Calculated properties

Compound; Case; Functional; Remark; Stable charge with the Fermi level at the VBM of orthorhombic Hf0.5Zr0.5O2 [e]; Stable charge with the Fermi level at the CBM of orthorhombic Hf0.5Zr0.5O2 [e]
oxygen at an interstitial site near the junction of orthorhombic-phase Hf0.5Zr0.5O2(100) and amorphous SiO2; 1.0 Å deep in the amorphous SiO2 measured from interface #2, number of bonds: 1 to O for charge +2 e, 1 to Hf and 1 to Si for charge -2 e; TASK; "one site in one model; shallow levels aren't counted; includes a wider rearrangement of the stack; the defect moves or rebonds away from this site; its depth differs with its charge"; 2; -2